Crystal & System & Method & Remark & Result \\
\hline
heavily selenium-doped 3C-SiC (F-43m) with 1.56% carbon-site substitution (7.6×10²⁰ cm⁻³) & neutral dopants on a regular lattice, r2SCAN cell of the dopant-free crystal, SOC off & TASK on r2SCAN geometries & not checked against measurements & VBM shift upon doping, with host-core alignment -0.041 eV; spectral weight retained by the valence band edge 99 %; Se character of the VBM 1.0 %; E$_{C}$(doped) − E$_{C}$(undoped) with the host cores aligned -0.153 eV; CBM spectral weight 98 %; Se character of the CBM 1.7 % \\
2H-MoSe$_{2}$ (space group P63/mmc) doped with 2.0×10²¹ cm⁻³ tellurium occupying 6.25% of the selenium sites & layered bulk, neutral dopants in a periodic supercell, undoped r2SCAN+rVV10 lattice parameters, without SOC & r2SCAN on r2SCAN+rVV10 geometries & not checked against measurements & VBM shift upon doping, with host-core alignment 0.022 eV; spectral weight retained by the valence band edge 98 %; Te character of the VBM 1.2 %; E$_{C}$(doped) − E$_{C}$(undoped) with the host cores aligned -0.029 eV; CBM spectral weight 98 %; Te character of the CBM 4.1 % \\
hexagonal 2H-MoS$_{2}$ (P63/mmc) with S sites 1.56% occupied by Br (5.8×10²⁰ dopants/cm³) & bulk layered crystal, periodic neutral dopants, undoped r2SCAN+rVV10 lattice, site symmetry m, no SOC & TASK on r2SCAN+rVV10 geometries & not checked against measurements; another form is close in energy, and other methods may prefer it & VBM shift upon doping, with host-core alignment -0.010 eV; spectral weight retained by the valence band edge 99 %; Br character of the VBM 0.2 %; energy of the minority-spin valence band edge relative to the majority-spin edge 0.021 eV; E$_{C}$(doped) − E$_{C}$(undoped) with the host cores aligned -0.020 eV; CBM spectral weight 70 % \\
F-43m GaP with [O_P] = 1.5×10²¹ cm⁻³ (6.25% of P sites) & neutral dopants on a regular lattice, r2SCAN cell of the dopant-free crystal, SOC off & r²SCAN & not checked against measurements & VBM shift upon doping, with host-core alignment -0.146 eV; spectral weight retained by the valence band edge 87 %; O character of the VBM 2.0 %; E$_{C}$(doped) − E$_{C}$(undoped) with the host cores aligned 0.102 eV; CBM spectral weight 85 %; O character of the CBM 0.3 % \\
3C polytype of SiC (F-43m) with manganese substituting for 3.12% of the silicon at a dopant density of 1.5×10²¹ cm⁻³ & neutral dopants on a regular lattice, r2SCAN cell of the dopant-free crystal, SOC off & LAK on r2SCAN geometries & not checked against measurements & VBM shift upon doping, with host-core alignment -0.147 eV; spectral weight retained by the valence band edge 83 %; Mn character of the VBM 3.1 %; energy of the minority-spin valence band edge relative to the majority-spin edge 0.064 eV \\
F-43m ZnSe with [P_Se] = 1.4×10²¹ cm⁻³ (6.25% of Se sites) & neutral dopants on a regular lattice, r2SCAN cell of the dopant-free crystal, SOC off & r²SCAN & not checked against measurements & VBM shift upon doping, with host-core alignment 0.196 eV; spectral weight retained by the valence band edge 90 %; P character of the VBM 12 %; E$_{C}$(doped) − E$_{C}$(undoped) with the host cores aligned 0.155 eV; CBM spectral weight 99 %; P character of the CBM 3.2 % \\
AlSb (space group F-43m) doped with 2.7×10²⁰ cm⁻³ Se occupying 1.56% of the Sb sublattice & periodically arranged neutral impurities, cell dimensions from r2SCAN+rVV10 for the undoped crystal, no spin-orbit interaction & r²SCAN & not checked against measurements; its carriers are neither clearly free nor bound & VBM shift upon doping, with host-core alignment -0.023 eV; spectral weight retained by the valence band edge 98 %; Se character of the VBM 0.3 % \\
magnesium-doped germanium (Fd-3m) with a substitutional dopant concentration of 3.4×10²⁰ cm⁻³ (0.781 at.%) & neutral dopants in a periodic supercell, undoped r2SCAN lattice parameters, without SOC, CBM taken at L & r²SCAN & not checked against measurements & VBM shift upon doping, with host-core alignment 0.139 eV; spectral weight retained by the valence band edge 82 %; Mg character of the VBM 1.1 %; E$_{C}$(doped) − E$_{C}$(undoped) with the host cores aligned 0.039 eV; CBM spectral weight 95 %; Mg character of the CBM 0.1 % \\
3C-SiC (F-43m) with S on 3.12% of the Si sites (1.5×10²¹ cm⁻³) & periodic array of neutral dopants, at the undoped r2SCAN lattice, site symmetry 3m, no spin-orbit coupling & LAK on r2SCAN geometries & not checked against measurements & VBM shift upon doping, with host-core alignment -0.002 eV; spectral weight retained by the valence band edge 91 %; S character of the VBM 2.7 % \\
MgZnO$_{2}$ (Pmc21) with 12.5% of the Mg sites occupied by Hf (2.6×10²¹ cm⁻³) & ordered alloy, neutral dopant supercell, cell not relaxed after doping (undoped r2SCAN lattice), m site, no spin-orbit & LAK on r2SCAN geometries & not checked against measurements; the host is distorted throughout the cell & VBM shift upon doping, with host-core alignment -0.194 eV; spectral weight retained by the valence band edge 74 %; Hf character of the VBM 0.3 % \\
Tl-substituted Si$_{3}$Ge (P-4m2, 4.17% of the Si sublattice, dopant concentration 1.5×10²¹ cm⁻³) & ordered alloy host, neutral dopants in a periodic supercell, site with 2 Si and 2 Ge neighbors, lattice fixed at undoped r2SCAN values, C$_{2v}$ site, without spin-orbit coupling & HSE06 on r2SCAN geometries & not checked against measurements; another form is close in energy, and other methods may prefer it & VBM shift upon doping, with host-core alignment 0.353 eV; spectral weight retained by the valence band edge 80 %; Tl character of the VBM 10 %; E$_{C}$(doped) − E$_{C}$(undoped) with the host cores aligned 0.078 eV; CBM spectral weight 95 %; Tl character of the CBM 2.0 % \\
Zn$_{2}$SnO$_{4}$ (P$_{4122}$) with Sb replacing 12.5% of the Sn atoms, i.e. 1.5×10²¹ Sb atoms per cm³ & neutral dopants on a regular lattice, r2SCAN cell of the dopant-free crystal, SOC off & HSE06 on r2SCAN geometries & not checked against measurements & VBM shift upon doping, with host-core alignment -0.060 eV; spectral weight retained by the valence band edge 99 %; Sb character of the VBM 0.1 %; E$_{C}$(doped) − E$_{C}$(undoped) with the host cores aligned -0.301 eV; CBM spectral weight 98 %; Sb character of the CBM 6.2 % \\